DFT results

Task: estimate the r2SCAN+rVV10 result for wurtzite GaN alloyed with La at 16.7% of the cation sites ((0001) film at +2% biaxial strain, one quasi-random Ga40La8N48 cell, single domain) (remark: this method missed its lab check).
Answer: effective piezoelectric coefficient d33,f of a clamped film along the film normal 4.29 pm/V

Task: estimate the r2SCAN+rVV10 result for cation-codoped polar orthorhombic Hf₀.₅Zr₀.₅O₂ containing Al (12.5% of cation sites) and Ta (12.5% of cation sites) (stress-free, one quasi-random Hf12Zr12Al4Ta4O64 cell, single domain, axis 1 the long one and 3 along the polarization as counted from fluorite) (remark: not checked against measurements; functionals disagree widely).
Answer: d33,f piezo coefficient of a clamped thin film (c-axis direction) -6.17 pm/V

Task: estimate the DFT (r2SCAN) result for polar orthorhombic Hf₀.₅Zr₀.₅O₂ (space group 29) with a cation-site Ti fraction of 6.25% ((111) film at -1% biaxial strain, one quasi-random Hf15Zr15Ti2O64 cell, single domain, axis 1 the long one and 3 along the polarization as counted from fluorite) (remark: not checked against measurements).
Answer: effective piezoelectric coefficient d33,f of a clamped film along the film normal -2.66 pm/V

Task: estimate the DFT-PBEsol result for wurtzite AlN alloyed with Y at 8.33% of the cation sites ((0001) film at -2% biaxial strain, one quasi-random Al44Y4N48 cell, single domain) (remark: the same calculation in r2SCAN+rVV10 missed its lab check).
Answer: effective piezoelectric coefficient d33,f of a clamped film along the film normal 3.99 pm/V

Task: estimate the DFT (r2SCAN) result for wurtzite ZnO alloyed with Ca at 8.33% of the cation sites ((0001) film at 0% biaxial strain, one quasi-random Zn44Ca4O48 cell, single domain) (remark: the same calculation in r2SCAN+rVV10 missed its lab check).
Answer: effective piezoelectric coefficient d33,f of a clamped film along the film normal 7.74 pm/V

Q: What does DFT-PBEsol give for polar orthorhombic (Pca21) ZrO2 with Ga on 6.25% of the cation sites and compensating vacancies on 1.56% of the O sites ((001) film at -1% biaxial strain, one quasi-random Zr30Ga2O63 cell, single domain, axis 1 the long one and 3 along the polarization as counted from fluorite) (remark: not checked against measurements)?
A: The effective piezoelectric coefficient d33,f of a clamped film along the film normal is -2.03 pm/V.

Task: estimate the r2SCAN+rVV10 result for wz-AlN:Zn,Zr with 8.33% Zn and 8.33% Zr as percentages of all cation sites ((0001) film at -1% biaxial strain, one quasi-random Al40Zn4Zr4N48 cell, single domain) (remark: this method missed its lab check).
Answer: effective piezoelectric coefficient d33,f of a clamped film along the film normal 4.48 pm/V

Task: estimate the DFT-PBEsol result for wurtzite AlN with Mg on 8.33% of the cation sites and Ti on 8.33% of the cation sites ((0001) film at +3% biaxial strain, one quasi-random Al40Mg4Ti4N48 cell, single domain) (remark: the same calculation in r2SCAN+rVV10 missed its lab check).
Answer: effective piezoelectric coefficient d33,f of a clamped film along the film normal 15.10 pm/V

Q: What does DFT-PBEsol give for polar orthorhombic (Pca21) Hf0.5Zr0.5O2 with Mo on 12.5% of the cation sites and compensating vacancies on 6.25% of the cation sites (stress-free, one quasi-random Zr14Hf12Mo4O64 cell, single domain, axis 1 the long one and 3 along the polarization as counted from fluorite) (remark: not checked against measurements; functionals disagree widely)?
A: The d33,f piezo coefficient of a clamped thin film (c-axis direction) is -3.01 pm/V.

Q: What does DFT (LDA) give for wz-AlN:Zn,Si with 8.33% Zn and 8.33% Si as percentages of all cation sites ((0001) film at +2% biaxial strain, one quasi-random Al40Zn4Si4N48 cell, single domain) (remark: the same calculation in r2SCAN+rVV10 missed its lab check)?
A: The effective piezoelectric coefficient d33,f of a clamped film along the film normal is 6.36 pm/V.

Task: estimate the DFT-PBEsol result for cation-codoped polar orthorhombic ZrO₂ containing Y (6.25% of cation sites) and Ta (6.25% of cation sites) ((001) film at 0% biaxial strain, one quasi-random Zr28Y2Ta2O64 cell, single domain, axis 1 the long one and 3 along the polarization as counted from fluorite) (remark: not checked against measurements).
Answer: effective piezoelectric coefficient d33,f of a clamped film along the film normal -4.44 pm/V

Q: What does DFT (r2SCAN) give for polar orthorhombic (Pca21) Hf₀.₅Zr₀.₅O₂ with Mg on 6.25% of the cation sites and compensating vacancies on 3.12% of the O sites ((111) film at +2% biaxial strain, one quasi-random Hf15Zr15Mg2O62 cell, single domain, axis 1 the long one and 3 along the polarization as counted from fluorite) (remark: not checked against measurements)?
A: The effective piezoelectric coefficient d33,f of a clamped film along the film normal is 3.65 pm/V.

Task: estimate the DFT-PBEsol result for polar orthorhombic (Pca21) HfO₂ with Mg on 3.12% of the cation sites and compensating vacancies on 1.56% of the O sites ((001) film at +1% biaxial strain, one quasi-random Hf31MgO63 cell, single domain, axis 1 the long one and 3 along the polarization as counted from fluorite) (remark: not checked against measurements).
Answer: effective piezoelectric coefficient d33,f of a clamped film along the film normal -4.15 pm/V

Q: What does DFT-PBEsol give for wurtzite AlN alloyed with Sc at 27.1% of the cation sites ((0001) film at +1% biaxial strain, one quasi-random Al35Sc13N48 cell, single domain) (remark: not checked against measurements)?
A: The effective piezoelectric coefficient d33,f of a clamped film along the film normal is 14.41 pm/V.

Q: What does DFT (r2SCAN) give for wz-AlN:Ca,Hf with 16.7% Ca and 16.7% Hf as percentages of all cation sites ((0001) film at +2% biaxial strain, one quasi-random Al32Ca8Hf8N48 cell, single domain) (remark: the same calculation in r2SCAN+rVV10 missed its lab check)?
A: The effective piezoelectric coefficient d33,f of a clamped film along the film normal is 11.12 pm/V.

Q: What does r2SCAN+rVV10 give for polar orthorhombic (Pca21) HfO₂ with Be on 3.12% of the cation sites and compensating vacancies on 1.56% of the O sites ((001) film at 0% biaxial strain, one quasi-random Hf31BeO63 cell, single domain, axis 1 the long one and 3 along the polarization as counted from fluorite) (remark: not checked against measurements)?
A: The effective piezoelectric coefficient d33,f of a clamped film along the film normal is -4.38 pm/V.

Task: estimate the r2SCAN+rVV10 result for polar orthorhombic (Pca21) Hf₀.₅Zr₀.₅O₂ with Sc on 6.25% of the cation sites and compensating vacancies on 1.56% of the O sites ((001) film at +3% biaxial strain, one quasi-random Hf15Zr15Sc2O63 cell, single domain, axis 1 the long one and 3 along the polarization as counted from fluorite) (remark: not checked against measurements).
Answer: effective piezoelectric coefficient d33,f of a clamped film along the film normal -6.82 pm/V

Task: estimate the DFT (r2SCAN) result for polar orthorhombic (Pca21) ZrO₂ with Sb on 12.5% of the cation sites and compensating vacancies on 3.12% of the O sites (stress-free, one quasi-random Zr28Sb4O62 cell, single domain, axis 1 the long one and 3 along the polarization as counted from fluorite) (remark: not checked against measurements; functionals disagree widely).
Answer: d33,f piezo coefficient of a clamped thin film (c-axis direction) -55.04 pm/V

Q: What does DFT (LDA) give for polar orthorhombic (Pca21) HfO2 with Al on 6.25% of the cation sites and Nb on 6.25% of the cation sites ((001) film at -2% biaxial strain, one quasi-random Hf28Al2Nb2O64 cell, single domain, axis 1 the long one and 3 along the polarization as counted from fluorite) (remark: not checked against measurements)?
A: The effective piezoelectric coefficient d33,f of a clamped film along the film normal is -2.33 pm/V.

Task: estimate the DFT-PBEsol result for wurtzite Al0.67Sc0.33N with Ga on 16.7% of the cation sites ((0001) film at +1% biaxial strain, one quasi-random Al24Sc16Ga8N48 cell, single domain) (remark: the same calculation in r2SCAN+rVV10 missed its lab check).
Answer: effective piezoelectric coefficient d33,f of a clamped film along the film normal 16.45 pm/V

Q: What does DFT-PBEsol give for polar orthorhombic (Pca21) HfO2 with Al on 12.5% of the cation sites and compensating vacancies on 3.12% of the O sites ((111) film at 0% biaxial strain, one quasi-random Hf28Al4O62 cell, single domain, axis 1 the long one and 3 along the polarization as counted from fluorite) (remark: not checked against measurements; a more distorted form of the stress-free polar phase is lower)?
A: The effective piezoelectric coefficient d33,f of a clamped film along the film normal is -5.66 pm/V.

Q: What does r2SCAN+rVV10 give for polar orthorhombic (Pca21) ZrO₂ with Gd on 12.5% of the cation sites and compensating vacancies on 3.12% of the O sites ((001) film at 0% biaxial strain, one quasi-random Zr28Gd4O62 cell, single domain, axis 1 the long one and 3 along the polarization as counted from fluorite) (remark: not checked against measurements; a more distorted form of the stress-free polar phase is lower)?
A: The effective piezoelectric coefficient d33,f of a clamped film along the film normal is -2.95 pm/V.

Q: What does DFT (LDA) give for polar orthorhombic (Pca21) Hf₀.₅Zr₀.₅O₂ with Sc on 12.5% of the cation sites and compensating vacancies on 3.12% of the O sites ((111) film at 0% biaxial strain, one quasi-random Hf14Zr14Sc4O62 cell, single domain, axis 1 the long one and 3 along the polarization as counted from fluorite) (remark: not checked against measurements; the polar phase is strongly distorted; functionals disagree widely)?
A: The effective piezoelectric coefficient d33,f of a clamped film along the film normal is 1.85 pm/V.

Q: What does DFT (LDA) give for wurtzite Al₀.₆₇Sc₀.₃₃N alloyed with Y at 16.7% of the cation sites ((0001) film at -2% biaxial strain, one quasi-random Al24Sc16Y8N48 cell, single domain) (remark: the same calculation in r2SCAN+rVV10 missed its lab check)?
A: The effective piezoelectric coefficient d33,f of a clamped film along the film normal is 14.70 pm/V.